Relaxed structures from a DFT study of Mg on Si's site at the C core of the 90° Shockley partial in SiC (F-43m)

They can include metastable forms and reference structures, such as a clean host or a free molecule. Learned potentials proposed many of the starting structures, and made any amorphous part.

The defect in the dipole's cell (C288MgSi287, charge -1, net moment 1 μB), relaxed in r2SCAN:
576
Lattice="15.0888 -15.1411 0.0158 16.9147 15.1411 -0.0209 0 0 12.3218" pbc="T T T"
C 12.064 -10.413 0.012
Si 13.837 -9.779 0.01
C 13.829 -7.88 0.007
Si 15.61 -7.255 0.006
Si 10.241 -7.235 0.007
C 15.646 -5.363 0.006
C 20.928 -5.383 0.007
Si 22.701 -4.787 0.024
Si 6.601 -4.692 0.011
Si 17.431 -4.736 0.004
C 22.751 -2.905 0.027
C 27.849 -2.92 0.005
C 6.525 -2.8 0.005
C 12.194 -2.82 0
C 17.533 -2.847 0.002
Si 2.878 -2.197 0.01
Si 14.031 -2.197 0.003
C 2.622 -0.31 0.03
C 14.288 -0.314 0.004
Si 0.818 0.32 0.001
Si 6.052 0.361 0.016
C 16.269 2.21 -0.001
Si 18.071 2.84 -0.005
Si 12.822 2.898 0.001
C 18.15 4.731 0.002
C 23.549 4.676 0.036
C 12.867 4.763 0.007
Si 25.365 5.347 0.03
Si 14.63 5.376 0.004
Si 19.951 5.351 0.008
C 9.342 7.24 -0.002
C 14.637 7.253 0.007
C 19.967 7.251 0.004
Si 11.106 7.851 0.021
Si 16.403 7.885 0.001
Si 21.759 7.885 0.009
C 11.083 9.712 0.049
C 16.366 9.771 -0.005
C 21.732 9.79 -0.003
Si 12.829 10.354 0.006
Si 18.13 10.407 -0.007
C 18.035 12.295 -0.017
Si 10.912 0.501 0.139
Si 23.511 2.732 0.089
Si 24.523 -2.32 0.174
C 25.056 -0.498 0.613
Si 8.813 0.505 1.167
C 26.599 -0.486 1.299
C 9.41 -2.727 1.449
C 13.076 -12.941 1.54
Si 14.827 -12.297 1.546
C 14.747 -10.406 1.547
C 20.036 -10.367 1.53
Si 16.51 -9.772 1.546
C 11.152 -7.856 1.547
C 16.495 -7.885 1.545
C 21.779 -7.883 1.538
Si 18.263 -7.253 1.544
Si 12.934 -7.242 1.547
C 18.291 -5.373 1.544
C 7.549 -5.287 1.548
C 12.974 -5.341 1.548
Si 20.064 -4.758 1.547
Si 9.367 -4.657 1.508
Si 14.773 -4.726 1.547
C 20.138 -2.88 1.542
C 14.878 -2.834 1.549
Si 11.337 -2.15 1.527
Si 16.692 -2.205 1.541
C 22.133 -0.413 1.494
C 16.926 -0.32 1.528
Si 18.75 0.308 1.501
Si 30.182 0.307 1.504
C 3.269 2.228 1.532
C 13.643 2.219 1.542
C 18.941 2.196 1.531
C 8.45 2.319 1.466
Mg 26.175 2.687 1.499
Si 15.421 2.848 1.542
Si 20.777 2.798 1.539
Si 4.988 2.904 1.516
Si 10.2 2.947 1.525
C 15.494 4.735 1.544
C 20.841 4.706 1.546
C 10.221 4.795 1.539
Si 6.7 5.402 1.508
Si 11.99 5.38 1.546
Si 17.275 5.365 1.543
C 17.291 7.257 1.542
Si 13.75 7.871 1.548
Si 19.074 7.888 1.542
C 13.716 9.746 1.548
C 19.043 9.785 1.536
Si 15.466 10.391 1.536
Si 20.824 10.429 1.536
C 15.377 12.272 1.522
Si 17.113 12.927 1.522
C 16.897 14.818 1.516
Si 11.114 -9.785 1.551
Si 23.549 -7.294 1.551
Si 7.547 -7.224 1.561
C 23.544 -5.447 1.56
Si 25.293 -4.836 1.627
C 3.827 -2.814 1.555
Si 21.91 -2.282 1.556
Si 26.967 -2.326 1.551
Si 5.612 -2.143 1.568
C 5.34 -0.256 1.613
C 11.754 -0.298 1.59
Si 3.485 0.343 1.562
Si 13.497 0.328 1.56
C 26.256 4.84 1.552
Si 22.658 5.321 1.57
C 11.99 7.241 1.558
C 22.667 7.253 1.551
C 25.264 -2.994 1.719
C 24.151 2.026 1.669
Si 23.866 0.226 1.862
C 9.091 -0.275 2.893
Si 8.6 -2.102 3.022
C 29.296 -0.351 3.008
Si 27.427 0.246 2.964
Si 21.319 0.265 3.026
Si 7.581 2.948 3.015
C 7.583 4.801 3.043
C 15.73 -12.928 3.087
Si 17.474 -12.287 3.091
C 12.061 -10.415 3.086
C 17.402 -10.402 3.086
Si 13.837 -9.78 3.084
Si 19.154 -9.761 3.081
C 8.432 -7.851 3.114
C 13.829 -7.883 3.086
C 19.135 -7.889 3.083
Si 15.61 -7.256 3.085
Si 20.897 -7.275 3.081
Si 10.235 -7.225 3.081
C 15.647 -5.366 3.085
C 20.903 -5.42 3.086
C 10.258 -5.293 3.072
Si 22.669 -4.848 3.094
Si 12.081 -4.701 3.086
Si 17.43 -4.737 3.084
Si 6.653 -4.634 3.095
C 22.671 -3.026 3.091
C 17.529 -2.85 3.082
C 27.852 -2.907 3.1
C 12.164 -2.802 3.097
C 6.646 -2.665 3.093
Si 2.87 -2.199 3.088
Si 14.021 -2.191 3.092
Si 19.319 -2.227 3.079
C 2.63 -0.308 3.086
C 14.291 -0.308 3.114
C 19.528 -0.341 3.061
Si 0.829 0.321 3.068
Si 10.863 0.347 3.092
Si 16.097 0.322 3.088
C 11.014 2.237 3.061
C 16.275 2.21 3.081
C 21.593 2.154 3.125
C 5.827 2.352 3.068
Si 18.077 2.838 3.078
Si 29.074 2.828 3.063
Si 12.788 2.854 3.077
C 12.846 4.734 3.085
C 18.155 4.733 3.081
C 23.541 4.679 3.13
Si 9.345 5.399 3.074
Si 14.619 5.361 3.084
Si 19.957 5.354 3.085
Si 25.36 5.352 3.067
C 14.63 7.242 3.086
C 9.34 7.251 3.083
C 19.977 7.263 3.082
Si 11.109 7.846 3.103
Si 16.398 7.88 3.082
Si 21.774 7.902 3.086
C 11.093 9.697 3.13
C 16.363 9.766 3.077
C 21.763 9.83 3.076
Si 12.829 10.357 3.093
Si 18.127 10.404 3.074
C 18.03 12.293 3.064
Si 14.472 12.909 3.053
Si 6.016 0.501 3.215
C 27.379 2.093 3.236
Si 23.475 2.739 3.178
Si 24.351 -2.347 3.271
C 23.831 -0.525 3.733
Si 8.107 0.511 4.251
C 22.291 -0.507 4.41
C 26.728 -0.396 4.545
C 8.44 2.321 4.549
C 13.076 -12.939 4.632
Si 14.832 -12.299 4.629
C 14.744 -10.408 4.627
C 20.034 -10.364 4.63
Si 11.15 -9.784 4.623
Si 16.509 -9.773 4.627
C 11.141 -7.872 4.622
C 16.493 -7.887 4.626
C 21.78 -7.882 4.622
Si 12.935 -7.25 4.623
Si 18.261 -7.255 4.623
Si 23.549 -7.285 4.639
Si 7.541 -7.219 4.641
C 12.971 -5.352 4.622
C 18.287 -5.377 4.625
C 23.545 -5.433 4.646
C 7.546 -5.288 4.639
Si 20.06 -4.769 4.624
Si 9.363 -4.66 4.624
Si 14.774 -4.731 4.624
C 20.131 -2.897 4.623
C 3.81 -2.832 4.623
C 14.882 -2.842 4.625
C 9.402 -2.73 4.621
Si 21.903 -2.331 4.613
Si 26.958 -2.281 4.63
Si 16.694 -2.206 4.623
Si 5.577 -2.144 4.629
C 16.929 -0.321 4.625
Si 3.422 0.334 4.645
Si 13.432 0.339 4.649
Si 18.73 0.313 4.608
Si 30.164 0.307 4.567
C 3.262 2.228 4.621
C 13.631 2.221 4.623
C 18.922 2.203 4.63
Si 15.417 2.845 4.62
Si 20.745 2.817 4.635
Si 26.322 2.822 4.632
Si 4.984 2.909 4.62
Si 10.195 2.901 4.598
C 15.491 4.733 4.623
C 20.832 4.72 4.634
C 26.277 4.72 4.62
C 10.217 4.767 4.61
Si 22.649 5.337 4.646
Si 6.702 5.4 4.594
Si 11.985 5.37 4.627
Si 17.274 5.363 4.622
C 11.988 7.234 4.639
C 17.29 7.253 4.622
C 22.662 7.261 4.634
Si 13.749 7.866 4.627
Si 19.072 7.884 4.621
C 13.718 9.739 4.627
C 19.039 9.778 4.614
Si 15.465 10.393 4.616
Si 20.817 10.42 4.614
C 15.374 12.281 4.601
Si 17.114 12.929 4.601
C 16.898 14.821 4.583
Si 25.301 -4.829 4.685
C 25.276 -2.982 4.741
Si 11.293 -2.153 4.652
C 5.166 -0.282 4.682
C 11.572 -0.268 4.696
C 24.546 2.139 4.738
Si 24.98 0.258 4.943
C 7.827 -0.282 5.961
Si 8.32 -2.137 6.094
C 19.626 -0.34 6.106
C 29.364 -0.342 6.12
Si 21.508 0.258 6.051
Si 27.565 0.259 6.072
C 21.679 2.156 6.143
C 5.88 2.257 6.143
Si 29.052 2.829 6.148
Si 7.591 2.935 6.102
C 7.582 4.79 6.128
Si 9.347 5.387 6.149
C 18.034 12.296 6.145
Si 14.472 12.906 6.14
C 15.726 -12.928 6.171
Si 17.469 -12.285 6.172
C 12.058 -10.416 6.169
C 17.402 -10.397 6.168
Si 13.839 -9.781 6.168
Si 19.152 -9.743 6.163
C 8.441 -7.877 6.18
C 13.825 -7.884 6.167
C 19.14 -7.87 6.164
Si 15.609 -7.256 6.167
Si 20.909 -7.255 6.163
Si 10.24 -7.243 6.164
C 15.645 -5.364 6.167
C 20.929 -5.383 6.168
C 10.271 -5.327 6.151
Si 22.701 -4.787 6.184
Si 6.6 -4.69 6.175
Si 12.089 -4.717 6.162
Si 17.432 -4.735 6.165
C 22.752 -2.903 6.186
C 27.848 -2.922 6.167
C 6.524 -2.799 6.169
C 12.193 -2.824 6.162
C 17.536 -2.846 6.164
Si 2.877 -2.197 6.172
Si 14.03 -2.199 6.165
Si 19.335 -2.222 6.155
C 2.621 -0.309 6.192
C 14.288 -0.315 6.166
Si 0.817 0.32 6.163
Si 16.086 0.322 6.156
Si 6.053 0.362 6.177
C 16.266 2.21 6.164
C 27.272 2.155 6.162
C 11.069 2.346 6.154
Si 18.066 2.841 6.163
Si 23.539 2.755 6.225
Si 12.821 2.898 6.162
C 18.149 4.733 6.166
C 23.547 4.682 6.192
C 12.867 4.763 6.168
Si 25.351 5.333 6.164
Si 14.629 5.377 6.165
Si 19.949 5.354 6.17
C 9.342 7.24 6.159
C 14.637 7.253 6.167
C 19.965 7.253 6.166
Si 11.106 7.851 6.182
Si 16.402 7.886 6.162
Si 21.757 7.886 6.17
C 11.083 9.712 6.209
C 16.365 9.772 6.157
C 21.731 9.79 6.159
Si 12.83 10.352 6.166
Si 18.13 10.407 6.154
Si 24.523 -2.324 6.331
Si 10.912 0.501 6.3
C 25.055 -0.502 6.764
Si 8.813 0.506 7.327
C 26.593 -0.498 7.47
C 9.409 -2.731 7.61
C 8.45 2.319 7.627
C 13.062 -12.938 7.701
Si 14.823 -12.297 7.708
C 14.744 -10.407 7.708
C 20.037 -10.367 7.691
Si 11.133 -9.809 7.714
Si 16.51 -9.772 7.708
C 11.131 -7.888 7.708
C 16.494 -7.885 7.706
C 21.779 -7.882 7.699
Si 12.93 -7.257 7.709
Si 18.263 -7.251 7.705
Si 23.549 -7.294 7.712
Si 7.546 -7.232 7.723
C 12.966 -5.353 7.709
C 18.293 -5.37 7.705
C 23.544 -5.447 7.721
C 7.549 -5.295 7.71
Si 20.068 -4.754 7.708
Si 9.367 -4.662 7.67
Si 14.771 -4.731 7.708
C 20.149 -2.871 7.703
C 3.827 -2.813 7.716
C 14.876 -2.838 7.71
Si 21.925 -2.272 7.717
Si 26.966 -2.331 7.714
Si 11.336 -2.152 7.688
Si 16.694 -2.205 7.702
Si 5.611 -2.142 7.729
C 22.169 -0.384 7.653
C 16.93 -0.319 7.69
Si 3.486 0.343 7.723
Si 13.495 0.327 7.721
Si 18.757 0.31 7.662
Si 30.176 0.31 7.668
C 3.274 2.229 7.691
C 13.641 2.219 7.704
C 18.952 2.198 7.693
Si 26.265 2.729 7.709
Si 15.417 2.849 7.704
Si 20.793 2.802 7.7
Si 4.991 2.904 7.676
Si 10.2 2.947 7.686
C 15.492 4.736 7.705
C 20.845 4.709 7.708
C 26.243 4.668 7.7
C 10.221 4.795 7.7
Si 22.656 5.325 7.733
Si 6.701 5.402 7.669
Si 11.99 5.38 7.707
Si 17.274 5.367 7.704
C 11.99 7.242 7.719
C 17.29 7.258 7.703
C 22.667 7.252 7.713
Si 13.75 7.871 7.709
Si 19.072 7.89 7.703
C 13.716 9.746 7.709
C 19.042 9.786 7.697
Si 15.465 10.394 7.697
Si 20.822 10.43 7.697
C 15.373 12.278 7.683
Si 17.111 12.929 7.683
C 16.892 14.82 7.676
Si 25.293 -4.838 7.788
C 5.34 -0.255 7.773
C 11.753 -0.3 7.751
C 24.379 2.107 7.82
C 25.263 -2.996 7.877
Si 23.92 0.232 8.032
C 9.091 -0.276 9.054
Si 27.401 0.261 9.12
C 15.737 -12.927 9.239
Si 17.478 -12.286 9.248
C 12.055 -10.425 9.25
C 17.403 -10.402 9.246
Si 13.837 -9.785 9.249
Si 19.154 -9.76 9.241
C 13.826 -7.888 9.247
C 19.135 -7.888 9.244
Si 15.609 -7.258 9.247
Si 20.898 -7.274 9.242
Si 10.237 -7.234 9.248
C 15.646 -5.367 9.246
C 20.905 -5.417 9.247
C 10.257 -5.302 9.232
Si 12.08 -4.706 9.249
Si 17.432 -4.736 9.245
C 17.533 -2.849 9.243
Si 2.87 -2.199 9.248
Si 19.325 -2.224 9.24
Si 8.6 -2.103 9.182
C 2.63 -0.308 9.245
C 19.542 -0.337 9.22
C 29.284 -0.339 9.169
Si 0.831 0.322 9.227
Si 16.098 0.322 9.248
Si 21.339 0.268 9.184
C 11.013 2.237 9.222
C 16.275 2.211 9.239
C 27.25 2.158 9.2
C 5.828 2.352 9.229
Si 18.077 2.839 9.235
Si 29.043 2.814 9.22
Si 7.581 2.948 9.176
Si 12.786 2.854 9.238
C 12.846 4.734 9.246
C 18.156 4.734 9.241
C 7.583 4.802 9.204
Si 9.345 5.399 9.235
Si 14.618 5.362 9.245
Si 19.957 5.356 9.247
C 14.63 7.243 9.247
C 9.34 7.251 9.244
C 19.976 7.263 9.242
Si 16.398 7.881 9.243
Si 21.773 7.902 9.249
C 16.362 9.767 9.237
C 21.763 9.829 9.237
Si 18.126 10.405 9.234
C 18.029 12.293 9.223
Si 14.467 12.915 9.216
C 8.442 -7.883 9.259
Si 22.671 -4.846 9.254
Si 6.652 -4.634 9.254
C 22.676 -3.021 9.252
C 27.851 -2.909 9.26
C 12.162 -2.805 9.258
C 6.646 -2.665 9.251
Si 14.021 -2.192 9.252
C 14.29 -0.309 9.273
Si 10.862 0.347 9.253
C 21.653 2.155 9.261
C 23.547 4.68 9.295
Si 25.357 5.324 9.259
Si 11.109 7.847 9.264
C 11.092 9.697 9.291
Si 12.829 10.356 9.255
Si 24.357 -2.347 9.433
Si 6.017 0.502 9.376
Si 23.539 2.755 9.361
C 23.842 -0.514 9.899
Si 8.107 0.511 10.412
C 22.298 -0.505 10.57
C 26.728 -0.404 10.694
Si 30.168 0.311 10.726
C 8.44 2.321 10.711
C 16.901 14.82 10.74
C 13.091 -12.937 10.76
Si 14.834 -12.299 10.776
C 14.746 -10.407 10.788
C 20.034 -10.364 10.791
Si 11.152 -9.787 10.798
Si 16.509 -9.773 10.787
C 11.142 -7.872 10.786
C 16.493 -7.886 10.787
C 21.78 -7.881 10.783
Si 12.935 -7.251 10.788
Si 18.261 -7.255 10.784
Si 23.548 -7.285 10.8
Si 7.543 -7.224 10.798
C 12.972 -5.351 10.783
C 18.289 -5.376 10.786
C 23.545 -5.432 10.807
C 7.547 -5.291 10.79
Si 20.062 -4.767 10.785
Si 25.301 -4.829 10.847
Si 9.364 -4.661 10.784
Si 14.774 -4.731 10.786
C 20.134 -2.895 10.784
C 3.81 -2.832 10.783
C 14.883 -2.842 10.785
C 9.402 -2.731 10.78
Si 21.906 -2.33 10.776
Si 26.957 -2.278 10.789
Si 11.293 -2.153 10.812
Si 16.695 -2.206 10.783
Si 5.577 -2.144 10.789
C 5.166 -0.282 10.842
C 16.93 -0.321 10.782
Si 3.423 0.334 10.805
Si 13.432 0.339 10.809
Si 18.733 0.313 10.764
C 3.262 2.228 10.78
C 13.631 2.221 10.782
C 18.93 2.203 10.775
Si 15.418 2.845 10.779
Si 20.758 2.815 10.781
Si 26.365 2.798 10.807
Si 4.984 2.909 10.78
Si 10.194 2.901 10.76
C 15.491 4.733 10.784
C 20.836 4.718 10.789
C 26.285 4.71 10.79
C 10.217 4.767 10.771
Si 22.653 5.334 10.821
Si 6.702 5.4 10.755
Si 11.984 5.37 10.788
Si 17.274 5.363 10.782
C 11.988 7.234 10.8
C 17.29 7.253 10.782
C 22.664 7.259 10.792
Si 13.749 7.866 10.789
Si 19.072 7.884 10.783
C 13.718 9.739 10.789
C 19.038 9.778 10.774
Si 15.465 10.393 10.775
Si 20.817 10.42 10.775
C 15.375 12.279 10.759
Si 17.114 12.929 10.76
C 25.276 -2.982 10.904
C 11.572 -0.268 10.856
C 24.563 2.139 10.918
Si 24.992 0.26 11.123
C 7.827 -0.282 12.122
Si 21.495 0.256 12.216
Si 27.597 0.264 12.207
C 27.407 2.093 12.175
C 15.724 -12.928 12.327
Si 17.467 -12.285 12.331
C 17.402 -10.398 12.328
Si 19.152 -9.743 12.324
C 8.435 -7.853 12.327
C 19.14 -7.87 12.325
Si 20.909 -7.255 12.323
C 10.273 -5.319 12.311
Si 12.091 -4.713 12.324
Si 19.331 -2.224 12.316
Si 8.32 -2.136 12.254
C 29.382 -0.357 12.279
C 19.616 -0.343 12.265
Si 16.087 0.322 12.314
C 21.646 2.152 12.288
C 5.878 2.256 12.305
C 11.07 2.346 12.315
Si 29.07 2.822 12.29
Si 7.59 2.934 12.263
C 7.582 4.79 12.289
Si 9.346 5.387 12.31
Si 14.478 12.901 12.3
